{"compound": "C16H20BrN", "space_group": "P21, No. 4", "method": "r²SCAN+rVV10", "cell volume per atom [Å3/atom]": 8.9}
{"compound": "ZnIr3Y3", "space_group": "Cmcm, No. 63", "method": "r²SCAN", "Ir–Zn nearest-neighbor distance [angstrom]": 2.58, "Ir–Ir nearest-neighbor distance [angstrom]": 2.62, "Y–Ir nearest-neighbor distance [angstrom]": 2.86}
{"compound": "RhTiLa", "space_group": "P4/nmm, No. 129", "method": "r²SCAN", "number of 4d electrons per rhodium atom in filled states": 8.3, "centre of gravity of the occupied Rh 4d states with respect to the Fermi energy [eV]": -3.01}
{"compound": "Rb3BaMn2F9", "space_group": "P-3m1", "method": "r²SCAN+U shifted to the HSE06 gap", "refractive index n (λ → ∞)": 1.47, "ion-clamped dielectric constant": 2.17, "index of refraction at 589 nm": 1.48, "Δn (long-wavelength limit)": 0.011, "birefringence Δn at 589 nm": 0.011, "Abbe's number": 78}
{"compound": "Ca2Pd4Si3", "space_group": "Cmce", "method": "r²SCAN", "ε″ (interband, 0.5 eV)": 60, "ε″ (interband, 0.75 eV)": 48, "ε″ (interband, 1 eV)": 32, "ε″ (interband, 1.25 eV)": 27, "ε″ (interband, 1.5 eV)": 23, "ε″ (interband, 2 eV)": 14}
{"compound": "GaAg4Mg", "space_group": "P4/mmm, No. 123", "method": "r²SCAN", "real part of the dielectric function at 633 nm": -14, "optical dielectric constant (imaginary part, 633 nm)": 15}
{"compound": "Tl3TeCl", "space_group": "C2/m, No. 12", "method": "r²SCAN+rVV10", "E_f [eV per atom]": -0.64}
{"compound": "Zn4CuRh5", "space_group": "P4/mmm, No. 123", "method": "r²SCAN", "450 nm reflectance [%]": 54, "550 nm reflectance [%]": 50, "633 nm reflectance [%]": 50, "650 nm reflectance [%]": 52}
{"compound": "C8H4CuN2O4", "space_group": "Pnma", "method": "r²SCAN+rVV10", "C–H nearest-neighbor distance [angstrom]": 1.08, "C–O nearest-neighbor distance [angstrom]": 1.22, "C–N nearest-neighbor distance [angstrom]": 1.33, "Cu–O nearest-neighbor distance [angstrom]": 1.97}
{"compound": "C4H14F5InN2", "space_group": "Ibam, No. 72", "method": "r²SCAN+rVV10", "N–H nearest-neighbor distance [angstrom]": 1.02, "H–C nearest-neighbor distance [angstrom]": 1.09, "H–F nearest-neighbor distance [angstrom]": 1.63, "In–F nearest-neighbor distance [angstrom]": 2.06}
{"compound": "AlNi9Zr2", "space_group": "P4/mmm, No. 123", "method": "r²SCAN", "450 nm reflectance [%]": 60, "550 nm reflectance [%]": 60, "633 nm reflectance [%]": 65, "650 nm reflectance [%]": 66}
{"compound": "BiAgPt", "space_group": "F-43m, No. 216", "method": "HSE06", "calculated band gap with SOC [eV]": 0.00}
{"compound": "FePt2Ag", "space_group": "R-3m", "method": "r²SCAN", "cell volume per atom [Å3/atom]": 15.1}
{"compound": "BiPd5Sb", "space_group": "P4/mmm, No. 123", "method": "r²SCAN", "number of 5s electrons per antimony atom in filled states": 1.5, "centre of gravity of the occupied Sb 5s states with respect to the Fermi energy [eV]": -10.67, "number of 5p electrons per antimony atom in filled states": 3.3, "centre of gravity of the occupied Sb 5p states with respect to the Fermi energy [eV]": -4.49}
{"compound": "GdSeBr", "space_group": "Pmmn, No. 59", "method": "r²SCAN+rVV10", "calculated band gap Eg [eV]": 2.60}
{"compound": "NaCaScBr6", "space_group": "P-31c", "method": "HSE06", "calculated band gap Eg [eV]": 4.49}